DFT results

When the (11-20) surface of Nb4CuGaC2 (space group P-6m2) (6.2 Å film) is calculated with HSE12s, the E_vac − EF is 3.4 eV. We ran DFT-PBEsol on a (001)-oriented film of Zr3Se4 (about 12 Å thick, with S for the outermost Se) and found that its E_vac − EF is 4.8 eV. When the RbNaTlBi(11-20) surface (space group R3m, No. 160) (5.3 Å film) is calculated with DFT (LDA) (remark: doubtful: it includes the strain energy of another functional's geometry), the surface energy per unit area is 0.3 J/m². We ran GAM on a neutral Cs vacancy (11-fold site) in Cs3CdBr5 (space group I4/mcm) (36-atom cell) and found that its cell spin magnetic moment is 1 μ_B and its max. atomic spin moment ms is 0.177 μ_B. When the LaIn3Bi2(001) surface (space group C2/c, No. 15) (18.4 Å film) is calculated with DFT-HSE06, the DOS near EF (about ±0.2 eV) is 0.340 states/eV per atom. We ran DFT-PBEsol on SrRh2Sn2 (space group I4/mmm, No. 139) and found that its elastic stiffness constant C33 is 127.9 GPa, its elastic stiffness constant C44 is 39.37 GPa, its Voigt-Reuss-Hill Poisson ratio ν_VRH is 0.305, its longitudinal sound velocity vl (polycrystalline) is 4.167 km s⁻¹, its polycrystalline transverse sound velocity is 2.205 km s⁻¹ and its Debye temperature ΘD from the average sound velocity is 261.5 K. When a Cl dopant on an O site in Sr5Bi2O2 (space group P4/mmm, No. 123) (1 in 8) is calculated with DFT-r2SCAN, the unit-cell parameter a is 5.178 Å, the cell length c is 10.04 Å, the average of the 5 shortest interatomic distances from the doping site is 2.893 Å and the volume change per atom is 3.287 %. When SrPtZn (space group P-62m) is calculated with PET-OMat-S (machine-learned potential), the elastic stiffness constant C44 is 39.32 GPa, the Voigt-Reuss-Hill Poisson ratio ν_VRH is 0.348, the longitudinal sound velocity vl (polycrystalline) is 3.179 km s⁻¹, the polycrystalline transverse sound velocity is 1.535 km s⁻¹ and the Debye temperature ΘD from the average sound velocity is 181.8 K.